Simulation summary

Cd2Mn2SeTe3 (Cm) (+3% biaxial strain in the (001) plane) was studied in DFT (PBEsol), where its volume per atom equals 31.1 Å³ per atom.